DFT results

CaLaRhCu (Amm2, orthorhombic) / r²SCAN / first-neighbor distance r(Rh–Cu) 2.61 Å / first-neighbor distance r(La–Rh) 2.82 Å / first-neighbor distance r(Ca–Cu) 2.92 Å
BaRh2P4 (I4/mmm, tetragonal) / r²SCAN / nearest-neighbour P–P distance 2.24 Å / first-neighbor distance r(Rh–P) 2.31 Å / first-neighbor distance r(Ba–P) 3.28 Å
Rb2PaI8 (C2/m, monoclinic) / r2SCAN+rVV10 / first-neighbor distance r(Pa–I) 2.94 Å / nearest-neighbour I–I distance 3.26 Å / first-neighbor distance r(Rb–I) 3.50 Å
YCuSnSe2S (Cmcm) / r²SCAN / first-neighbor distance r(Cu–S) 2.38 Å / first-neighbor distance r(Cu–Se) 2.45 Å / first-neighbor distance r(Y–S) 2.75 Å / first-neighbor distance r(Sn–S) 3.04 Å
C19H15N2P (P-1, triclinic) / r2SCAN+rVV10 / first-neighbor distance r(H–N) 1.02 Å / first-neighbor distance r(C–H) 1.08 Å / first-neighbor distance r(C–N) 1.16 Å / nearest-neighbour C–C distance 1.38 Å / first-neighbor distance r(P–N) 1.72 Å
CuS2O5 (C2/c) / r2SCAN+rVV10 / first-neighbor distance r(S–O) 1.49 Å / first-neighbor distance r(Cu–O) 1.93 Å
PuI2Br6 (C2/c, monoclinic) / r2SCAN+rVV10 / first-neighbor distance r(Pu–Br) 2.64 Å / first-neighbor distance r(I–Br) 2.70 Å
Cu3Au4Zn (I4/mmm, tetragonal) / r²SCAN / first-neighbor distance r(Cu–Au) 2.68 Å / first-neighbor distance r(Au–Zn) 2.71 Å
SnS (R3m, rhombohedral) / r2SCAN+rVV10 / first-neighbor distance r(Sn–S) 2.77 Å
K3PbPu3Se8 (R-3m, rhombohedral) / r2SCAN+rVV10 / first-neighbor distance r(Pu–Se) 2.85 Å / first-neighbor distance r(Pb–Se) 3.05 Å / first-neighbor distance r(K–Se) 3.28 Å
Y4IrAg3 (P4/mmm) / r²SCAN / first-neighbor distance r(Y–Ir) 2.99 Å / first-neighbor distance r(Y–Ag) 3.11 Å
K3IF8 (I4/mmm, tetragonal) / r²SCAN / first-neighbor distance r(I–F) 2.13 Å / first-neighbor distance r(K–F) 2.68 Å
Sr2CoIr2 (Immm) / r²SCAN / nearest-neighbour Ir–Ir distance 2.51 Å / first-neighbor distance r(Co–Ir) 2.56 Å / first-neighbor distance r(Sr–Ir) 3.16 Å
PtCu6Ga2 (C2/c, monoclinic) / r²SCAN / nearest-neighbour Cu–Cu distance 2.40 Å / first-neighbor distance r(Cu–Ga) 2.44 Å / first-neighbor distance r(Pt–Ga) 2.52 Å
CaMgAu6 (P4/mmm, tetragonal) / r²SCAN / nearest-neighbour Au–Au distance 2.89 Å / first-neighbor distance r(Mg–Au) 2.89 Å / first-neighbor distance r(Ca–Au) 2.98 Å
RbTb(SeO4)2 (P-3, trigonal) / r²SCAN / first-neighbor distance r(Se–O) 1.61 Å / first-neighbor distance r(Tb–O) 2.25 Å / first-neighbor distance r(Rb–O) 3.19 Å